Relaxed structures from a DFT study of interstitial O near the interface of SiO2 on Si0.5Ge0.5(001) strained to Si

They can include metastable forms and reference structures, such as a clean host or a free molecule. Learned potentials proposed many of the starting structures, and made any amorphous part.

A periodic cell (Ge44H6O70Si89, charge -2), relaxed in r2SCAN:
209
Lattice="10.8886 0 0 0 10.8886 0 0.5626 0.159 30.5215" pbc="T T T"
O 2.849 8.18 0.108
O 8.36 2.674 0.236
Si 4.395 4.132 0.643
Si 1.687 7.101 0.583
Si 3.925 9.332 0.628
Si 1.318 1.244 0.707
Si 7.272 1.55 0.778
Si 9.427 3.784 0.846
Si 7.487 7.356 0.753
Si 9.124 9.107 0.75
Si 2.791 5.399 1.842
Ge 5.612 8.24 1.936
Si 2.816 0.011 2.005
Si 8.296 5.5 1.996
Ge 0.127 8.236 1.961
Ge 5.701 2.784 2.073
Si 8.261 10.819 2.125
Ge 0.081 2.613 2.168
Ge 4.193 6.769 3.29
Ge 4.248 1.335 3.414
Si 1.523 4.081 3.35
Ge 9.716 6.779 3.423
Si 1.489 9.558 3.417
Si 7.01 4.158 3.483
Si 6.841 9.574 3.498
Ge 9.607 1.257 3.579
Si 2.903 2.801 4.742
Si 2.851 8.16 4.715
Ge 0.158 5.352 4.834
Ge 5.552 5.456 4.837
Si 8.303 8.207 4.753
Si 8.28 2.738 4.879
Ge 0.162 10.815 4.949
Ge 5.392 10.723 4.991
Ge 6.895 1.333 6.215
Ge 1.52 1.504 6.184
Si 4.187 4.099 6.241
Ge 1.518 6.796 6.194
Ge 7.008 6.841 6.213
Si 9.629 4.06 6.256
Si 9.574 9.496 6.258
Si 3.89 9.34 6.519
Si 2.858 0.242 7.625
Ge 5.62 2.8 7.64
Si 2.871 5.443 7.644
Si 8.305 5.418 7.623
Ge 10.953 8.156 7.615
O 2.858 8.478 7.617
Si 8.29 10.9 7.642
Ge 11.013 2.773 7.683
Ge 5.662 8.215 7.655
Si 1.813 9.334 8.725
Ge 9.704 1.282 9.093
Ge 4.215 1.481 9.069
Si 1.558 4.096 9.055
Si 7.032 4.076 9.06
Ge 4.272 6.787 9.077
Ge 9.62 6.783 9.052
Si 6.991 9.562 9.071
Ge 0.279 10.657 10.349
Si 8.316 8.194 10.442
Ge 5.549 10.901 10.438
Si 8.356 2.721 10.456
Si 2.875 2.785 10.504
Ge 5.64 5.371 10.485
Ge 11.042 5.405 10.45
Si 2.901 8.189 10.478
Ge 1.526 1.306 11.808
Si 9.639 9.53 11.812
Ge 6.928 1.401 11.869
Si 4.235 4.087 11.906
Si 9.681 4.068 11.876
Ge 1.553 6.793 11.858
Ge 7.014 6.809 11.874
Si 4.182 9.579 11.87
Ge 11.093 2.718 13.244
Ge 10.964 8.135 13.21
Ge 5.605 8.256 13.207
Si 8.23 10.804 13.179
Si 2.917 5.429 13.277
Si 8.358 5.417 13.287
Si 2.865 10.904 13.316
Ge 5.573 2.785 13.383
Ge 9.614 1.26 14.499
Ge 4.272 6.877 14.635
Si 1.47 9.45 14.557
Si 1.603 4.067 14.656
Si 7.034 4.148 14.741
Si 6.928 9.545 14.685
Ge 4.18 1.39 14.831
Ge 9.661 6.783 14.759
Si 10.942 10.726 15.854
Si 8.384 2.661 15.973
Si 2.806 8.183 15.986
Ge 11.144 5.386 16.095
Ge 5.822 5.711 16.113
Si 8.283 8.235 16.085
Si 3.034 2.993 16.223
Ge 5.623 10.885 16.195
O 1.092 0.878 16.589
Si 10.091 3.612 17.252
Si 7.329 1.163 17.425
Si 4.244 4.603 17.354
Si 1.845 6.577 17.397
Si 3.982 9.608 17.385
Si 9.452 9.754 17.367
Si 0.816 2.006 17.713
O 2.311 2.651 17.725
Ge 6.952 7.181 17.77
O 3.085 5.636 17.927
O 8.427 10.928 17.934
H 3.083 10.548 18.114
O 5.029 3.972 18.645
H 9.679 3.989 18.618
O 6.83 2.002 18.746
O 1.131 7.196 18.734
O 10.02 8.968 18.707
Si 5.356 8.546 18.89
O 11.236 1.208 19.05
Si 6.34 3.404 19.384
O 7.563 4.477 19.442
Si 10.654 7.667 19.442
O 9.608 6.416 19.483
Si 8.02 6.038 19.646
O 5.967 9.832 19.751
O 4.779 7.524 20.058
Si 10.938 1.235 20.626
O 5.869 3.111 20.894
O 11.061 8.13 20.945
O 9.348 1.177 20.995
O 0.68 2.601 21.188
O 7.755 6.338 21.245
Si 5.66 10.403 21.234
O 4.667 0.787 21.295
O 0.716 10.777 21.258
O 3.275 2.963 21.519
Si 4.737 2.343 21.739
Si 4.584 7.671 21.658
O 1.613 4.968 21.892
Si 10.947 9.434 21.888
O 7.053 10.898 21.867
O 3.056 7.277 22.017
Si 8.612 0.255 22.118
Si 1.8 3.349 22.067
O 4.951 9.201 22.074
O 9.367 9.711 22.145
O 5.534 6.673 22.497
Si 7.037 6.115 22.681
Si 2.342 6.073 22.823
O 7.015 4.553 23.143
O 5.227 2.529 23.277
O 0.798 9.162 23.291
O 8.763 0.972 23.552
O 1.541 2.842 23.577
O 3.48 5.244 23.622
O 1.331 6.677 23.921
O 7.731 6.969 23.873
Si 6.226 3.504 24.105
H 1.994 3.256 24.32
Si 0.679 8.054 24.458
O 10.034 7.755 24.779
Si 8.115 1.209 25.006
O 7.228 2.563 24.953
O 5.359 4.372 25.161
Si 3.936 5.124 25.159
Si 8.596 7.218 25.218
O 7.213 10.8 25.419
O 2.764 4.214 25.821
O 4.06 6.585 25.821
O 1.406 8.59 25.775
O 9.349 1.438 26.02
O 8.737 5.808 26.015
O 7.965 8.363 26.181
O 5.451 8.839 26.207
Si 6.897 9.56 26.431
H 2.834 10.593 26.36
O 0.788 2.683 26.658
Si 4.565 7.668 26.922
Si 2.157 9.427 26.939
Si 2.061 3.563 27.128
Si 10.185 2.232 27.15
O 9.384 3.61 27.476
Si 8.996 5.189 27.495
O 3.271 8.403 27.561
O 3.158 2.615 27.83
O 5.309 4.168 27.905
O 6.937 10.182 27.925
O 5.442 6.841 28.009
O 1.075 9.936 28.023
O 1.647 4.771 28.101
O 5.421 1.462 28.223
O 10.219 6.037 28.163
O 7.627 5.353 28.326
O 10.375 1.184 28.37
Si 4.608 2.828 28.518
Si 6.043 5.452 28.604
Si 6.174 0.243 29.005
Si 0.598 5.541 29.065
Si 11.035 10.755 29.076
O 9.915 9.756 29.682
O 1.413 6.744 29.762
H 7.763 7.284 29.838
O 5.094 10.228 29.798
O 7.255 0.93 29.973
O 4.464 3.121 30.097
O 10.896 4.481 30.112
H 2.427 2.331 30.236
O 5.767 5.377 30.197
O 1.018 0.316 30.344

A periodic cell (Ge44H6O70Si89, charge -2), relaxed in r2SCAN:
209
Lattice="10.8886 0 0 0 10.8886 0 0.5626 0.159 30.5215" pbc="T T T"
O 2.862 8.152 0.094
O 8.377 2.654 0.231
Si 4.403 4.127 0.638
Si 1.702 7.075 0.579
Si 3.929 9.311 0.614
Si 1.32 1.235 0.722
Si 7.29 1.527 0.768
Si 9.442 3.765 0.841
Si 7.504 7.337 0.759
Si 9.147 9.086 0.75
Si 2.797 5.375 1.851
Ge 5.611 8.219 1.925
Si 8.315 5.48 1.996
Ge 0.152 8.216 1.959
Si 2.81 10.86 2.003
Ge 5.723 2.776 2.051
Si 8.298 10.809 2.118
Ge 0.096 2.622 2.184
Ge 4.204 6.742 3.291
Ge 4.203 1.383 3.361
Si 1.538 4.073 3.392
Ge 9.726 6.775 3.42
Si 1.48 9.547 3.439
Si 7.025 4.139 3.475
Si 6.871 9.546 3.461
Ge 9.637 1.241 3.587
Si 2.874 8.154 4.722
Si 2.845 2.727 4.795
Ge 5.566 5.426 4.827
Si 8.3 8.178 4.756
Si 8.322 2.743 4.868
Ge 0.176 5.38 4.861
Ge 5.521 10.881 4.855
Ge 0.204 10.838 4.982
Si 4.175 4.068 6.196
Ge 1.565 6.817 6.227
Ge 7.029 6.789 6.209
Si 4.175 9.457 6.181
Si 9.581 9.493 6.222
Ge 1.741 1.25 6.348
Ge 6.94 1.381 6.254
Si 9.699 4.013 6.277
Ge 0.228 2.672 7.644
Ge 5.567 2.795 7.643
Si 2.861 5.379 7.63
Si 8.322 5.36 7.622
Ge 5.602 8.145 7.612
Ge 10.926 8.13 7.597
Si 8.276 10.852 7.646
Si 3.023 10.561 7.925
Ge 4.18 1.433 9.041
Ge 4.212 6.721 9.04
Si 1.236 9.524 9.05
O 3.887 9.506 9.009
Ge 9.605 1.382 9.051
Si 1.514 4.084 9.061
Si 6.977 4.088 9.058
Ge 9.623 6.732 9.052
Si 6.922 9.545 9.051
Si 3.04 8.498 10.135
Si 8.285 8.179 10.39
Ge 5.567 0.06 10.473
Si 2.875 2.784 10.463
Si 8.318 2.792 10.477
Ge 5.588 5.379 10.485
Ge 0.207 5.454 10.492
Ge 10.902 10.87 10.524
Ge 1.716 6.933 11.722
Ge 1.552 1.35 11.842
Ge 6.954 1.423 11.891
Si 4.203 4.075 11.913
Si 9.692 4.11 11.868
Ge 6.984 6.819 11.861
Si 9.554 9.463 11.871
Si 4.18 9.616 11.894
Si 2.878 5.452 13.242
Ge 11.01 8.087 13.16
Ge 5.577 8.258 13.212
Si 8.21 10.813 13.219
Ge 11.073 2.742 13.256
Si 8.344 5.432 13.279
Si 2.856 10.903 13.346
Ge 5.571 2.792 13.384
Ge 9.62 1.259 14.516
Ge 4.257 6.854 14.626
Si 1.438 9.446 14.552
Si 1.597 4.092 14.651
Si 7.024 4.16 14.74
Ge 9.66 6.802 14.739
Si 6.898 9.544 14.699
Ge 4.166 1.413 14.839
Si 10.939 10.726 15.872
Si 8.371 2.665 15.97
Si 2.794 8.181 15.968
Ge 11.123 5.393 16.09
Ge 5.814 5.717 16.117
Si 8.28 8.244 16.08
Si 3.02 3.016 16.225
Ge 5.598 10.893 16.202
O 1.102 0.867 16.604
Si 10.081 3.611 17.246
Si 7.311 1.169 17.424
Si 4.232 4.619 17.36
Si 1.829 6.587 17.388
Si 3.964 9.599 17.382
Si 9.437 9.763 17.374
Si 0.811 2.009 17.712
O 2.3 2.666 17.729
Ge 6.951 7.187 17.767
O 3.072 5.653 17.929
O 8.408 10.935 17.937
H 3.064 10.529 18.124
H 9.671 3.983 18.616
O 6.811 2.011 18.743
O 5.01 3.986 18.655
O 1.116 7.213 18.723
O 9.995 8.975 18.719
Si 5.348 8.545 18.884
O 11.227 1.218 19.054
Si 6.325 3.412 19.384
O 7.551 4.481 19.442
Si 10.642 7.673 19.441
O 9.603 6.417 19.485
Si 8.013 6.041 19.643
O 5.95 9.837 19.745
O 4.781 7.521 20.059
Si 10.929 1.24 20.628
O 5.857 3.115 20.895
O 11.057 8.132 20.945
O 9.338 1.179 20.994
O 0.668 2.605 21.197
O 7.75 6.339 21.245
Si 5.649 10.406 21.229
O 4.655 0.789 21.294
O 0.705 10.782 21.26
O 3.264 2.967 21.529
Si 4.727 2.345 21.739
Si 4.583 7.672 21.657
O 1.601 4.972 21.904
Si 10.939 9.436 21.886
O 7.042 10.901 21.861
O 3.055 7.276 22.015
Si 8.602 0.253 22.111
Si 1.788 3.352 22.074
O 4.944 9.203 22.073
O 9.357 9.71 22.14
O 5.532 6.677 22.502
Si 7.033 6.113 22.679
Si 2.341 6.076 22.826
O 7.009 4.551 23.141
O 5.222 2.525 23.277
O 0.788 9.166 23.291
O 8.756 0.967 23.548
O 1.529 2.846 23.585
O 3.48 5.241 23.62
O 1.346 6.689 23.935
O 7.733 6.961 23.873
Si 6.222 3.499 24.102
H 1.989 3.26 24.324
Si 0.679 8.062 24.461
O 10.037 7.747 24.781
Si 8.11 1.204 25
O 7.224 2.559 24.952
O 5.358 4.367 25.162
Si 3.934 5.115 25.156
Si 8.598 7.21 25.215
O 7.209 10.795 25.416
O 2.765 4.196 25.814
O 4.051 6.573 25.827
O 1.393 8.613 25.781
O 9.345 1.432 26.015
O 8.74 5.801 26.016
O 7.964 8.356 26.178
O 5.449 8.829 26.198
Si 6.895 9.551 26.422
H 2.845 10.597 26.364
O 0.788 2.667 26.663
Si 4.563 7.661 26.917
Si 2.162 9.435 26.943
Si 10.181 2.222 27.147
Si 2.063 3.549 27.123
O 9.384 3.601 27.476
Si 8.997 5.18 27.495
O 3.272 8.401 27.556
O 3.161 2.605 27.829
O 5.31 4.163 27.904
O 6.934 10.17 27.919
O 5.442 6.839 28.006
O 1.099 9.95 28.045
O 1.651 4.762 28.09
O 5.429 1.459 28.226
O 10.22 6.024 28.169
O 7.628 5.347 28.326
O 10.362 1.171 28.366
Si 4.611 2.822 28.516
Si 6.044 5.449 28.6
Si 6.179 0.233 28.999
Si 0.604 5.524 29.061
Si 11.032 10.753 29.083
O 9.925 9.733 29.681
O 1.42 6.723 29.763
H 7.779 7.269 29.844
O 5.096 10.221 29.793
O 7.27 0.907 29.966
O 4.466 3.117 30.095
O 10.911 4.457 30.105
H 2.452 2.297 30.241
O 5.766 5.378 30.193
O 0.977 0.332 30.37

A periodic cell (Ge44H6O70Si89), relaxed in r2SCAN:
209
Lattice="10.8886 0 0 0 10.8886 0 0.5626 0.159 30.5215" pbc="T T T"
O 2.893 8.137 0.121
O 8.391 2.662 0.245
Si 4.419 4.078 0.591
Si 1.72 7.059 0.564
Si 3.962 9.304 0.607
Si 1.337 1.244 0.711
Si 7.305 1.523 0.747
Si 7.541 7.329 0.73
Si 9.187 9.077 0.714
Si 9.463 3.77 0.84
Si 2.804 5.315 1.794
Ge 5.654 8.2 1.907
Ge 5.74 2.769 2.044
Si 8.334 5.483 1.993
Ge 0.177 8.21 1.952
Si 2.835 10.864 1.986
Si 8.331 10.797 2.075
Ge 0.113 2.618 2.187
Ge 4.254 6.644 3.189
Ge 4.228 1.371 3.359
Si 1.55 4.072 3.392
Ge 9.747 6.778 3.417
Si 1.539 9.527 3.42
Si 6.933 9.531 3.435
Si 7.051 4.123 3.461
Ge 9.648 1.223 3.564
Si 2.937 8.036 4.595
Si 2.903 2.764 4.796
Ge 5.585 5.399 4.809
Si 8.345 8.184 4.778
Ge 5.593 10.88 4.815
Si 8.342 2.734 4.857
Ge 0.196 5.397 4.861
Ge 0.195 10.786 4.943
Si 4.368 9.25 5.982
Ge 1.498 1.461 6.244
Si 4.2 4.095 6.238
Ge 1.597 6.842 6.205
Ge 7.047 6.764 6.191
Ge 6.959 1.387 6.252
Si 9.662 4.073 6.255
Si 9.623 9.489 6.275
O 3.262 9.882 6.981
Si 2.87 5.439 7.641
Si 8.321 5.389 7.632
Ge 5.678 8.138 7.598
Si 8.294 10.874 7.647
Ge 5.572 2.776 7.661
Ge 11.009 2.79 7.698
Ge 0.166 8.2 7.655
Si 2.585 0.166 7.872
Ge 9.645 6.793 9.033
Ge 4.185 6.861 9.042
Si 6.937 9.562 9.041
Ge 4.151 1.438 9.084
Ge 9.592 1.382 9.091
Si 1.535 4.121 9.071
Si 6.952 4.12 9.068
Si 1.356 9.592 9.198
Si 8.279 8.194 10.403
Ge 5.525 10.904 10.446
Si 2.86 2.812 10.504
Si 8.264 2.788 10.491
Ge 11.014 5.415 10.471
Ge 5.56 5.457 10.475
Si 2.825 8.261 10.459
Ge 10.896 10.896 10.601
Ge 1.528 1.398 11.888
Ge 6.878 1.42 11.886
Si 4.196 4.127 11.912
Si 9.639 4.093 11.897
Ge 1.524 6.815 11.857
Ge 6.981 6.837 11.874
Si 9.509 9.494 11.896
Si 4.146 9.601 11.875
Ge 10.934 8.139 13.231
Ge 5.564 8.271 13.213
Si 8.15 10.833 13.23
Ge 11.037 2.763 13.297
Si 8.316 5.441 13.299
Si 2.879 5.459 13.291
Si 2.838 10.918 13.341
Ge 5.534 2.818 13.391
Ge 9.569 1.273 14.526
Ge 4.247 6.888 14.65
Si 1.432 9.469 14.572
Si 1.561 4.112 14.681
Si 6.861 9.562 14.718
Ge 4.144 1.422 14.845
Si 6.999 4.169 14.757
Ge 9.617 6.799 14.78
Si 10.909 10.746 15.876
Si 8.347 2.683 15.994
Si 2.778 8.201 15.989
Ge 11.096 5.409 16.125
Ge 5.796 5.733 16.132
Si 8.245 8.262 16.097
Si 2.998 3.023 16.234
Ge 5.569 10.911 16.221
O 1.064 0.915 16.57
Si 10.057 3.623 17.276
Si 7.287 1.183 17.444
Si 4.214 4.624 17.371
Si 1.811 6.604 17.407
Si 3.939 9.62 17.407
Si 9.419 9.775 17.391
Si 0.789 2.017 17.728
O 2.28 2.674 17.726
Ge 6.933 7.197 17.784
O 3.051 5.66 17.922
O 8.388 10.948 17.933
H 3.022 10.553 18.12
H 9.641 4.001 18.639
O 4.997 3.99 18.651
O 1.105 7.237 18.73
O 9.98 8.982 18.718
O 6.788 2.021 18.754
Si 5.33 8.559 18.905
O 11.216 1.196 19.044
Si 6.306 3.423 19.403
O 7.533 4.492 19.427
O 9.591 6.426 19.468
Si 10.628 7.685 19.459
Si 8.008 6.042 19.658
O 5.94 9.851 19.743
O 4.774 7.521 20.058
Si 10.93 1.232 20.631
O 5.84 3.134 20.907
O 9.339 1.169 20.99
O 11.041 8.139 20.955
O 0.671 2.608 21.166
O 7.751 6.339 21.248
Si 5.65 10.409 21.242
O 4.664 0.795 21.301
O 0.715 10.779 21.259
O 3.258 2.962 21.54
Si 4.579 7.667 21.665
Si 4.721 2.348 21.76
O 1.595 4.971 21.898
Si 10.95 9.442 21.908
O 7.052 10.887 21.86
O 3.052 7.269 22.01
Si 8.607 0.256 22.124
Si 1.777 3.351 22.071
O 4.943 9.199 22.069
O 9.372 9.72 22.174
O 5.534 6.67 22.497
Si 7.034 6.107 22.688
Si 2.342 6.066 22.825
O 7.019 4.544 23.14
O 5.228 2.524 23.291
O 0.82 9.161 23.297
O 8.749 0.992 23.547
O 1.495 2.838 23.574
O 3.485 5.226 23.608
O 1.361 6.68 23.945
O 7.733 6.957 23.876
Si 6.232 3.5 24.112
H 1.961 3.235 24.318
Si 0.694 8.055 24.465
O 10.046 7.743 24.76
Si 8.114 1.208 25.008
O 7.225 2.562 24.975
Si 3.94 5.116 25.145
O 5.371 4.381 25.163
Si 8.615 7.203 25.208
O 7.224 10.791 25.422
O 2.78 4.194 25.814
O 4.051 6.577 25.812
O 1.389 8.6 25.8
O 9.353 1.425 26.023
O 8.764 5.795 26.011
O 7.99 8.345 26.18
O 5.473 8.817 26.196
H 2.875 10.583 26.322
Si 6.919 9.537 26.415
O 0.801 2.663 26.654
Si 4.577 7.654 26.903
Si 2.193 9.435 26.926
Si 10.196 2.22 27.14
Si 2.078 3.539 27.113
O 9.404 3.597 27.486
Si 9.012 5.174 27.487
O 3.297 8.403 27.556
O 3.17 2.586 27.825
O 5.332 4.133 27.89
O 6.966 10.139 27.925
O 5.444 6.816 27.997
O 1.669 4.744 28.099
O 1.162 9.978 28.051
O 5.446 1.421 28.181
O 10.229 6.017 28.181
O 7.641 5.34 28.322
O 10.386 1.179 28.373
Si 4.633 2.785 28.478
Si 6.055 5.428 28.574
Si 6.203 0.217 28.974
Si 0.621 5.519 29.05
Si 11.07 10.764 29.067
O 9.973 9.72 29.659
O 1.435 6.726 29.756
H 7.809 7.238 29.823
O 5.125 10.216 29.799
O 7.276 0.917 29.952
O 4.518 3.045 30.073
O 10.946 4.468 30.13
H 2.468 2.321 30.246
O 5.773 5.347 30.176
O 0.985 0.339 30.386

A periodic cell (Ge44H6O70Si89), relaxed in r2SCAN:
209
Lattice="10.8886 0 0 0 10.8886 0 0.5626 0.159 30.5215" pbc="T T T"
O 2.813 8.207 0.096
O 8.35 2.696 0.225
Si 4.374 4.164 0.619
Si 1.658 7.12 0.555
Si 3.897 9.351 0.595
Si 1.293 1.264 0.695
Si 7.256 1.57 0.738
Si 7.473 7.368 0.745
Si 9.109 9.124 0.731
Si 9.417 3.81 0.817
Si 2.773 5.435 1.83
Ge 5.573 8.246 1.9
Ge 0.108 8.254 1.948
Si 2.788 0.016 1.99
Ge 5.699 2.82 2.039
Si 8.287 5.516 1.985
Si 8.243 10.847 2.091
Ge 0.077 2.666 2.152
Ge 4.193 1.412 3.348
Si 1.501 4.141 3.349
Ge 4.176 6.787 3.292
Ge 9.687 6.815 3.416
Si 1.461 9.578 3.413
Si 6.816 9.58 3.432
Ge 9.584 1.298 3.527
Si 6.994 4.184 3.465
Si 2.869 2.842 4.727
Si 2.847 8.2 4.73
Si 8.227 8.211 4.728
Si 8.296 2.789 4.845
Ge 0.16 5.433 4.847
Ge 5.53 5.459 4.827
Ge 0.107 10.844 4.896
Ge 5.498 10.909 4.863
Ge 1.501 1.495 6.123
Ge 6.926 1.419 6.231
Si 4.162 4.116 6.235
Si 9.641 4.104 6.242
Ge 1.55 6.859 6.228
Ge 6.939 6.86 6.221
Si 4.11 9.531 6.221
Si 9.502 9.524 6.175
Si 2.783 0.101 7.503
Ge 10.901 8.221 7.523
Si 8.288 5.438 7.615
Si 8.248 10.886 7.625
Ge 5.556 2.785 7.655
Ge 11.025 2.783 7.651
Si 2.86 5.453 7.669
Ge 5.534 8.224 7.659
Si 1.281 9.755 8.777
Ge 4.157 1.348 9.008
Ge 9.612 1.369 9.04
Si 7.026 4.055 9.044
Ge 9.658 6.788 9.024
Si 1.548 4.084 9.059
Ge 4.325 6.685 9.113
Si 6.941 9.548 9.053
O 2.297 8.757 9.539
Si 8.301 8.166 10.395
Si 2.893 2.741 10.451
Si 8.321 2.743 10.477
Ge 5.703 5.321 10.514
Ge 11.053 5.398 10.459
Ge 5.537 10.872 10.451
Ge 10.985 10.881 10.465
Si 3.111 7.963 10.682
Si 9.619 9.459 11.812
Ge 1.589 1.329 11.853
Ge 6.929 1.373 11.873
Si 4.252 4.027 11.892
Si 9.696 4.054 11.886
Ge 1.581 6.685 11.945
Ge 7.055 6.788 11.891
Si 4.267 9.538 11.961
Ge 10.993 8.101 13.219
Si 8.244 10.776 13.178
Ge 11.104 2.703 13.271
Si 2.949 5.33 13.327
Si 8.386 5.393 13.31
Ge 5.674 8.206 13.277
Si 2.892 10.863 13.346
Ge 5.596 2.757 13.396
Ge 9.626 1.228 14.502
Si 1.483 9.423 14.577
Si 1.621 4.01 14.711
Ge 4.301 6.814 14.656
Si 6.985 9.517 14.724
Ge 4.204 1.369 14.849
Si 7.052 4.126 14.761
Ge 9.684 6.761 14.781
Si 10.957 10.708 15.872
Si 8.41 2.635 15.98
Si 2.829 8.141 15.984
Ge 11.166 5.363 16.117
Si 8.324 8.21 16.126
Ge 5.848 5.679 16.152
Ge 5.653 10.862 16.2
Si 3.055 2.948 16.27
O 1.102 0.886 16.567
Si 10.111 3.589 17.27
Si 7.35 1.146 17.442
Si 4.263 4.572 17.391
Si 1.862 6.558 17.423
Si 4.003 9.582 17.368
Si 9.483 9.739 17.405
Si 0.833 1.975 17.739
O 2.338 2.601 17.764
Ge 6.973 7.164 17.797
O 3.101 5.611 17.937
O 8.443 10.907 17.94
H 3.087 10.537 18.052
H 9.669 3.975 18.622
O 6.851 1.996 18.744
O 5.048 3.954 18.677
O 1.149 7.187 18.746
O 10.053 8.961 18.736
Si 5.36 8.54 18.901
O 11.234 1.15 19.044
Si 6.365 3.387 19.414
O 7.585 4.465 19.45
O 9.629 6.406 19.49
Si 10.678 7.655 19.478
Si 8.046 6.02 19.674
O 5.955 9.836 19.742
O 4.765 7.516 20.046
Si 10.956 1.211 20.632
O 5.904 3.081 20.916
O 9.365 1.162 20.996
O 11.08 8.116 20.976
O 0.712 2.59 21.144
Si 5.663 10.396 21.241
O 4.672 0.779 21.31
O 7.768 6.335 21.257
O 0.736 10.762 21.273
O 3.297 2.977 21.505
Si 4.572 7.66 21.653
Si 4.746 2.336 21.755
O 1.608 4.961 21.891
Si 10.965 9.427 21.918
O 7.067 10.878 21.852
Si 1.813 3.342 22.048
O 3.044 7.272 22.008
Si 8.621 0.247 22.122
O 4.956 9.185 22.066
O 9.383 9.707 22.162
O 5.523 6.649 22.469
Si 7.026 6.11 22.686
Si 2.336 6.067 22.823
O 7.014 4.552 23.148
O 5.222 2.529 23.294
O 0.809 9.157 23.323
O 8.756 0.982 23.547
O 1.547 2.812 23.549
O 3.483 5.241 23.613
O 1.341 6.671 23.937
O 7.692 6.983 23.878
Si 6.223 3.508 24.116
H 1.994 3.224 24.297
Si 0.667 8.036 24.476
O 10.017 7.724 24.757
Si 8.107 1.215 25
O 7.227 2.573 24.967
O 5.358 4.382 25.17
Si 3.931 5.127 25.151
Si 8.574 7.22 25.212
O 7.202 10.807 25.408
O 2.76 4.212 25.81
O 4.041 6.587 25.823
O 1.347 8.564 25.825
O 9.337 1.433 26.026
O 8.694 5.808 26.013
O 7.964 8.374 26.182
O 5.443 8.842 26.183
H 2.787 10.591 26.317
Si 6.886 9.566 26.409
O 0.767 2.699 26.651
Si 4.553 7.682 26.903
Si 2.137 9.432 26.937
Si 10.168 2.243 27.142
Si 2.041 3.579 27.11
O 9.365 3.617 27.484
Si 8.967 5.193 27.486
O 3.271 8.427 27.556
O 3.123 2.634 27.844
O 5.28 4.191 27.911
O 6.909 10.191 27.911
O 5.432 6.867 28.005
O 1.63 4.797 28.079
O 1.1 9.963 28.064
O 5.395 1.488 28.22
O 10.186 6.053 28.156
O 7.61 5.358 28.343
O 10.367 1.205 28.376
Si 4.577 2.851 28.511
Si 6.024 5.476 28.591
Si 6.154 0.262 28.973
Si 0.577 5.563 29.032
Si 11.021 10.776 29.074
O 1.384 6.766 29.75
O 9.898 9.763 29.674
H 7.752 7.289 29.834
O 5.076 10.258 29.793
O 7.237 0.945 29.951
O 4.435 3.144 30.1
O 10.893 4.509 30.102
H 2.421 2.313 30.205
O 5.743 5.412 30.193
O 0.942 0.337 30.395
